DFT results

Rh$_{4}$Sn$_{3}$Bi (#6) | r2SCAN meta-GGA | unscreened Drude plasma energy: 4.62 eV | minimum unscreened plasma energy over polarizations: 2.84 eV | first (lowest) plasmon energy: 15.43 eV | plasmonic FOM (−Re ε/Im ε) at 633 nm: 0.08 | opaque-surface solar absorptance α$_{sol}$: 44 % | daylight transmittance of a 10 nm film: 29 %
SrCaAg$_{3}$ (#63) | r2SCAN meta-GGA | perceptual lightness L*: 85 | CIELAB a*: 1 | CIE b*: 1 | CIE 1976 a,b chroma: 2
LaRh$_{2}$AsP (#129) | r2SCAN meta-GGA | As quadrupolar coupling constant C$_{Q}$ (absolute value): 3.52 MHz | highest nuclear quadrupole resonance frequency of arsenic: 1.76 MHz | V$_{zz}$(P): -3.35 ×10²¹ V/m² | asymmetry parameter η of the P EFG tensor: 0.00
Mg$_{3}$Cu$_{4}$P$_{4}$ (#71) | r2SCAN meta-GGA | perceptual lightness L*: 71 | CIELAB a*: -3 | CIE b*: -4 | CIE 1976 a,b chroma: 5
CaNiGe (P4/nmm) | r2SCAN meta-GGA | minimum nickel–germanium bond distance d$_{min}$: 2.41 Å | minimum calcium–nickel bond distance d$_{min}$: 2.97 Å
V$_{3}$Ru (#71) | r2SCAN meta-GGA | average net Bader charge per V atom: 0.52 e | average net Bader charge per Ru atom: -1.57 e
cubic rhenium trioxide | r2SCAN meta-GGA | DOS(E$_{F}$) (with SOC): 0.21 per eV per atom
BaSc$_{2}$O$_{4}$ (#15) | r2SCAN meta-GGA | number of 5p electrons per barium atom in filled states: 5.9 | VBM-referenced center of mass of the occupied Ba 5p partial DOS: -10.47 eV | number of 3d electrons per scandium atom in filled states: 1.3 | VBM-referenced center of mass of the occupied Sc 3d partial DOS: -2.22 eV | number of 2p electrons per oxygen atom in filled states: 5.1 | VBM-referenced center of mass of the occupied O 2p partial DOS: -1.68 eV
Zr3Pd4Bi4 (Pm) | HSE06 hybrid DFT | bandgap calculated with spin–orbit coupling (SOC): 0.00 eV
Y$_{2}$Ni$_{4}$AuGe$_{3}$ (#115) | r2SCAN meta-GGA | ΔH$_{f}$: -0.6 eV atom⁻¹
TmPd2In (Fm-3m) | r2SCAN meta-GGA | reflection dip wavelength λ$_{dip}$: 440 nm | reflectance at the dip: 21 %
NaIr$_{2}$Ga$_{2}$ (#127) | r2SCAN meta-GGA | density of states at the Fermi level: 0.22 per eV per atom